Q: What does DFT-r2SCAN give for titanium nitride [#225] (tensile axis ∥ [221], all other σij = 0) (remark: past the first instability in r2SCAN)?
A: The distance between the Ti-N neighbours that the load stretches most (at 15% tensile strain) is 2.242 Å, the distance between the Ti-N neighbours that the load stretches most (at 17.5% tensile strain) is 2.269 Å, the distance between the Ti-N neighbours that the load stretches most (at 20% tensile strain) is 2.296 Å, the distance between the Ti-N neighbours that the load stretches most (at 22.5% tensile strain) is 2.326 Å, the distance between the Ti-N neighbours that the load stretches most (at 25% tensile strain) is 2.357 Å and the distance between the Ti-N neighbours that the load stretches most (at 27.5% tensile strain) is 2.390 Å.